Computed values

Formula	Case	Method	Remark	Initial-state average ICOHP of the back bonds to Ag left unbroken, for surface Ag that gains 2 added O neighbours [eV]	Average back-bond ICOHP to Ag after surface modification (unbroken bonds, surface Ag with 2 added O) [eV]
initially unpassivated silver (111) surface with oxygen adsorbed to an areal density of 6.9 atoms/nm²	0.86 nm² slab cell	r²SCAN+rVV10	a rebuilt layer, which a real surface needn't reach; from a provisional projection	-0.62	-0.39